hybrid DFT (HSE06) run on Al2Cu2AgNi3 in R3m (remark: doubtful: it includes the strain energy of another functional's geometry) finished: E_form = -0.2 eV atom⁻¹
DFT (r2SCAN) run on KBe2BO3F2 in R-3c finished: E_form = -3.1 eV atom⁻¹
r2SCAN+D3(BJ) run on ZrW2S5Te in P3m1 finished: E_form = -1.0 eV atom⁻¹
DFT (PBEsol) run on Ruddlesden-Popper strontium orthostannate in I4/mmm finished: E_form = -2.5 eV atom⁻¹
DFT (LDA) run on Nb2SSeTe2 in P3m1 (remark: doubtful: it includes the strain energy of another functional's geometry) finished: E_form = -0.7 eV atom⁻¹
DFT (LDA) run on Ni7Ta in P-6m2 finished: E_form = -0.2 eV atom⁻¹
DFT (LDA) run on Mo2TiSi2C5 in P3m1 (remark: doubtful: it includes the strain energy of another functional's geometry) finished: E_form = 0.1 eV atom⁻¹
DFT (LDA) run on SnRb2H5F in I4mm finished: E_form = -0.6 eV atom⁻¹